First-principles data

CmSeCl (space group Pnma) / hybrid DFT (HSE06) / computed energy gap: 2.21 eV
MgZrCo2 (space group P4/mmm) / DFT (r2SCAN) / computed energy gap: 0.00 eV